Simulation summary

- gaseous SnMe2Br2⁻, doublet, anion of: dibromodimethyltin: ωB97X-D3(BJ) distance from the tin centre to a ligand carbon atom 2.160 angstrom, distance from the tin centre to a ligand bromine atom 2.718 angstrom, Br–Sn–Br angle 162 deg, smallest Br–Sn–C valence angle 95 deg, θ_max(Br–Sn–C) 96 deg, C–Sn–C angle 106 deg
- gaseous SnMe(OH), name: hydroxo(methyl)tin: ωB97X-D3(BJ) Sn–C separation 2.162 angstrom, Sn–O separation 1.987 angstrom, C–Sn–O angle 91 deg
- gaseous Sn(CH2SiMe3)Cl3: PBE0-D3(BJ) Sn-L bond length (L bound through C) 2.111 angstrom, Sn-L bond length (L bound through Cl) 2.316 angstrom, q_IAO of the central Sn 1.27 e, Bader partial charge on the Sn centre 1.92 e
- gaseous SnMe3(SiMe3): PBE0-D3(BJ) Sn-L bond length (L bound through C) 2.157 angstrom, Sn-L bond length (L bound through Si) 2.577 angstrom, q_IAO of the central Sn 0.87 e, Bader partial charge on the Sn centre 1.21 e
- gaseous Sn(CH2Ph)Cl3⁻, doublet, anion of: (benzyl)trichlorotin: ωB97X-D3(BJ) distance from the tin centre to a ligand carbon atom 2.171 angstrom, minimum Sn–Cl distance between central atom and ligand 2.403 angstrom, maximum Sn–Cl distance (central atom to ligand) 2.523 angstrom, smallest C–Sn–Cl valence angle 95 deg, θ_max(C–Sn–Cl) 98 deg, smallest Cl–Sn–Cl bond angle 100 deg
- gaseous SnMe(NMe2)⁺, doublet, cation of: (dimethylamido)(methyl)tin: ωB97X-D3(BJ) distance from the tin centre to a ligand carbon atom 2.144 angstrom, Sn–N separation 2.218 angstrom, C–Sn–N angle 89 deg